[r2SCAN+D3(BJ)] monoclinic GaTe (C2/m), nanosheet, 1-layer slab: ionization energy = 5.2 eV; vs observed: GaTe (C2/m): ionisation energy 4.95 eV